| Compound | Method | Remark | Result |
|---|---|---|---|
| LuSi/O-terminated diamond(001) Schottky junction | r²SCAN with HSE06 band edges | this method failed its lab check | Schottky barrier to the conduction band 3.63 eV; Schottky barrier to the valence band 1.67 eV |
| Ir/diamond(111) Schottky junction | r²SCAN with HSE06 band edges | this method failed its lab check | Schottky barrier to the conduction band 4.57 eV; Schottky barrier to the valence band 0.73 eV |
| WSi2(101) contact on SiB3(010) | r²SCAN+rVV10 with HSE06 band edges | this method failed a lab check: a barrier's change between two metals on one substrate | Schottky barrier to the conduction band 1.26 eV; Schottky barrier to the valence band 0.93 eV |
| Nb(110) on Al2O3(11−20) (corundum structure) | r²SCAN+rVV10 with HSE06 band edges | - | Schottky barrier to the conduction band 3.01 eV |
| Sc3InN(110) contact on La2Hf2O7(110) | r²SCAN+rVV10 with HSE06 band edges | this method failed a lab check: a barrier's change between two metals on one substrate | Schottky barrier to the conduction band 1.17 eV; Schottky barrier to the valence band 4.74 eV |
| fcc Co(110) contact on rhombohedral GeTe(11-20) | r²SCAN+rVV10 with HSE06 band edges | this method failed a lab check: a barrier's change between two metals on one substrate | Schottky barrier to the conduction band 0.39 eV |
| LaSi on β-Ga2O3(001) | r²SCAN with HSE06 band edges | this method failed its lab check | Schottky barrier to the conduction band -0.11 eV; Schottky barrier to the valence band 4.30 eV |
| Nb3Ge(111) contact on Ho2O2Se(0001) | r²SCAN+rVV10 with HSE06 band edges | this method failed a lab check: a barrier's change between two metals on one substrate; 4f levels left out | Schottky barrier to the conduction band 1.06 eV; Schottky barrier to the valence band 1.90 eV |
| YNi/InAs(110) Schottky junction | r²SCAN with HSE06 band edges | this method failed its lab check | Schottky barrier to the conduction band -0.54 eV; Schottky barrier to the valence band 0.79 eV |
| Yb(100) contact on SnO(001) | r²SCAN+rVV10 with HSE06 band edges | this method failed a lab check: a barrier's change between two metals on one substrate | Schottky barrier to the conduction band -0.06 eV; Schottky barrier to the valence band 0.30 eV |
| Ca(100) contact on SrHBr(001) | r²SCAN+rVV10 with HSE06 band edges | this method failed a lab check: a barrier's change between two metals on one substrate | Schottky barrier to the conduction band 0.33 eV; Schottky barrier to the valence band 4.45 eV |
| PdSb on Ga2AsP(001) | r²SCAN with HSE06 band edges | this method failed its lab check | Schottky barrier to the conduction band 1.17 eV; Schottky barrier to the valence band 0.64 eV |